At the r2SCAN meta-GGA level, V_O defect in the interface region of a-ZrO2 on a-Al2O3 (0.6 Å into the amorphous ZrO2 from interface 1) (remark: one site in one model; the glass itself may hold the carrier; the same calculation in HSE06 missed its lab check) shows a trap energy E_T − E_V for the +1/0 transition, with respect to the a-ZrO2 valence band of 3.28 eV.